At the DFT (PBEsol) level, Cd2SnO4 [C2/m] shows a me* of 0.22 mₑ. When Cd2SnO4 (phase not stated) is measured, the electron mass is 0.36 m_e (film, 7e+20 carriers per cm³, 298 K, degenerate n-type, sputtered, from real permittivity, optical Drude analysis).
At the HSE06 hybrid DFT level, B4Ga3P7 [I-4m2, #119] (-1% biaxial strain in the (100) plane) shows an average volume per atom of 14.8 Å^3/atom.
At the PET-MAD-S 1.6 (machine-learned potential) level, Bi3Sc4Te [Cmmm, #65] shows a ΔEf of -1.00 eV per atom.
At the HSE06+D3(BJ) level, PtSSe [P3m1, #156] (at 6 GPa) shows a density of electronic states g(E) within roughly 0.4 eV on either side of the Fermi level of 0.135 states/eV per atom.
At the r2SCAN meta-GGA level, AlAsGa2N2 [P3m1, #156] (at 4 GPa) shows a density of electronic states g(E) within roughly 0.4 eV on either side of the Fermi level of 0.104 states/eV per atom.
According to r2SCAN meta-GGA, SnPbGe4S2Te4 [Cm] has an average volume per atom of 27.7 Å^3/atom.
According to DFT (PBEsol), Fe3In4RuSc4 [Imm2, #44] has a calculated electronic band gap of 0.00 eV.
According to DFT-LDA, AuNbTi2 [P4/mmm, #123] (on the lattice of Zr2NbAu) has a density of electronic states g(E) within roughly 0.2 eV on either side of the Fermi level of 1.295 states/eV per atom and a mean Fermi velocity ⟨vF⟩ of 2.769 10⁵ m/s.
According to HSE06 hybrid DFT, PbPdPt2O6 [Cmmm] has a lowest zone-centre optic mode frequency (negative when imaginary) of 74.41 cm-1.
At the r2SCAN+D4 level, CdMgS5Zn3 [R3m, #160] (-1% biaxial strain in the (0001) plane) shows an E_strain of 1.750 meV/atom and a mean in-plane stress (negative in compression) of -1.348 GPa.
At the DFT (PBEsol) level, RuTi [Cmmm, #65] shows a density of electronic states g(E) within roughly 0.4 eV on either side of the Fermi level of 0.855 states/eV per atom, a Drude plasma energy ħω_p averaged over directions of 6.927 eV and a direction-averaged resistivity scaling figure of merit (ρ0λ) of 6.507 10⁻¹⁶ Ω m².
At the r2SCAN meta-GGA level, MgVGe [P4/nmm] shows a ρph(300 K) in the ab plane of 41.41 micro-ohm cm, a ρph(300 K) along c of 445.0 micro-ohm cm, an electron-phonon coupling constant λ of 0.655 and an electron MFP at 300 K of 3.327 nm.
At the r2SCAN meta-GGA level, BeMg3Te3S [Cm] shows a directionally averaged hole effective mass (harmonic mean) of 0.498 mₑ.
According to r2SCAN+SOC, HfNiP [P-6m2] has a density of electronic states g(E) within roughly 0.2 eV on either side of the Fermi level of 0.515 states/eV per atom and a mean Fermi velocity ⟨vF⟩ of 4.379 10⁵ m/s.
According to PET-MAD-S 1.6 (machine-learned potential), Ge3O4 [Pbam, #55] has an average volume per atom of 13.1 Å^3/atom.
At the r2SCAN meta-GGA level, CuOSc2 [R3m, #160] (+3% biaxial strain in the (0001) plane) (remark: without LO-TO splitting) shows a maximum zone-center phonon frequency (no LO-TO splitting) of 326 cm-1.